According to HSE06 hybrid DFT, the neutral Hf self-interstitial in thallium copper hafnium selenide TlCuHfSe₃ in Cmcm (pure-element reservoirs, 36-atom supercell) (remark: doubtful: it includes the strain energy of another functional's geometry) has a formation energy of 2.06 eV.